DFT results

Ir₂TaHfCa in I-4m2, No. 119
functional: r2SCAN
interband ε2 (3 eV): 11
interband ε2 (5 eV): 11

Pt₄HfMgSi₂ in Amm2, No. 38
functional: r2SCAN
interband ε2 (3 eV): 16
interband ε2 (5 eV): 10

NiNTe in P2₁/c, No. 14
functional: r2SCAN+rVV10
interband ε2 (0.5 eV): 6.9
interband ε2 (0.75 eV): 10
interband ε2 (1 eV): 8.9
interband ε2 (1.25 eV): 7.9
interband ε2 (1.5 eV): 10
interband ε2 (2 eV): 7.0

Pd₅HfSi in P4/mmm, No. 123
functional: r2SCAN
interband ε2 (3 eV): 16
interband ε2 (5 eV): 7.9

Ni₇LuO₁₂ in Im-3, No. 204
functional: r2SCAN+U
interband ε2 (3 eV): 5.5
interband ε2 (5 eV): 5.6

MnCeH₅ in Cmcm, No. 63
functional: r2SCAN
interband ε2 (3 eV): 4.7
interband ε2 (5 eV): 6.2

InV₄C₂P in P-6m2, No. 187
functional: r2SCAN
interband ε2 (0.5 eV): 40
interband ε2 (0.75 eV): 27
interband ε2 (1 eV): 29
interband ε2 (1.25 eV): 30
interband ε2 (1.5 eV): 32
interband ε2 (2 eV): 21

SnAs₂ in Pa-3, No. 205
functional: r2SCAN+rVV10
interband ε2 (3 eV): 20
interband ε2 (5 eV): 12

AuPdSrBa in Amm2, No. 38
functional: r2SCAN
interband ε2 (0.5 eV): 19
interband ε2 (0.75 eV): 22
interband ε2 (1 eV): 13
interband ε2 (1.25 eV): 12
interband ε2 (1.5 eV): 18
interband ε2 (2 eV): 10

YCaSi₃ in Cmcm, No. 63
functional: r2SCAN
interband ε2 (0.5 eV): 69
interband ε2 (0.75 eV): 35
interband ε2 (1 eV): 35
interband ε2 (1.25 eV): 30
interband ε2 (1.5 eV): 22
interband ε2 (2 eV): 15

Gd3CoNi in C2/m
functional: r2SCAN
interband ε2 (3 eV): 12
interband ε2 (5 eV): 5.9

SnRhLa in C2/m, No. 12
functional: r2SCAN
interband ε2 (0.5 eV): 34
interband ε2 (0.75 eV): 30
interband ε2 (1 eV): 32
interband ε2 (1.25 eV): 22
interband ε2 (1.5 eV): 23
interband ε2 (2 eV): 16

AlAu₄Ti in C2/m, No. 12
functional: r2SCAN
interband ε2 (3 eV): 21
interband ε2 (5 eV): 9.1

MoZrMg in P4/nmm, No. 129
functional: r2SCAN
interband ε2 (3 eV): 19
interband ε2 (5 eV): 7.9

Mn₁₂Gd in Imm2, No. 44
functional: r2SCAN
interband ε2 (0.5 eV): 33
interband ε2 (0.75 eV): 42
interband ε2 (1 eV): 34
interband ε2 (1.25 eV): 32
interband ε2 (1.5 eV): 26
interband ε2 (2 eV): 17

BiPd₂Mg₂ in P4/mbm, No. 127
functional: r2SCAN
interband ε2 (3 eV): 8.5
interband ε2 (5 eV): 6.0

Al₅PdIrSr in Imm2, No. 44
functional: r2SCAN
interband ε2 (0.5 eV): 63
interband ε2 (0.75 eV): 40
interband ε2 (1 eV): 37
interband ε2 (1.25 eV): 34
interband ε2 (1.5 eV): 23
interband ε2 (2 eV): 11

Mg2IrCu in P4/mmm
functional: r2SCAN
interband ε2 (0.5 eV): 39
interband ε2 (0.75 eV): 24
interband ε2 (1 eV): 19
interband ε2 (1.25 eV): 20
interband ε2 (1.5 eV): 19
interband ε2 (2 eV): 13

Ta3Ru in Cmcm
functional: r2SCAN
interband ε2 (0.5 eV): 75
interband ε2 (0.75 eV): 58
interband ε2 (1 eV): 52
interband ε2 (1.25 eV): 49
interband ε2 (1.5 eV): 44
interband ε2 (2 eV): 33

PdSn4 in Ccce
functional: r2SCAN
interband ε2 (3 eV): 15
interband ε2 (5 eV): 4.8

AlPt₂Ba₂ in C2/c, No. 15
functional: r2SCAN
interband ε2 (0.5 eV): 58
interband ε2 (0.75 eV): 54
interband ε2 (1 eV): 40
interband ε2 (1.25 eV): 28
interband ε2 (1.5 eV): 22
interband ε2 (2 eV): 14

Sn₄Cu₄Sr₃ in Immm, No. 71
functional: r2SCAN
interband ε2 (0.5 eV): 44
interband ε2 (0.75 eV): 26
interband ε2 (1 eV): 25
interband ε2 (1.25 eV): 17
interband ε2 (1.5 eV): 14
interband ε2 (2 eV): 11

ZnMgYLa in P4mm, No. 99
functional: r2SCAN
interband ε2 (0.5 eV): 70
interband ε2 (0.75 eV): 45
interband ε2 (1 eV): 37
interband ε2 (1.25 eV): 32
interband ε2 (1.5 eV): 26
interband ε2 (2 eV): 18

RuVZr in Imma, No. 74
functional: r2SCAN
interband ε2 (3 eV): 21
interband ε2 (5 eV): 12